DFT results

Formula	System	Theory	Remark	Result
Hf single atom on a free-standing 1H-WSe2 monolayer with a single O-for-Se substitution in the top Se layer	where it lands from above	r²SCAN+rVV10	this method missed its lab check	z − z_mid, with z_mid the mid-plane of the sheet 2.17 angstrom
one He atom on free-standing monolayer 1H-MoS2 with a vacancy of one Mo and three of its S neighbours (cut from the upper face)	in its physisorption well on the upper side	r²SCAN+rVV10	the defect has reconstructed, with an atom moved to another site	guest height above the sheet's central plane 3.40 angstrom; radial distance from the surface normal through the defect centre 1.83 angstrom; Bader charge on He -0.01 e; d_min(guest He–sheet Mo) 4.03 angstrom; d_min(guest He–sheet S) 3.66 angstrom; maximum displacement d_max of any atom in the sheet 0.01 angstrom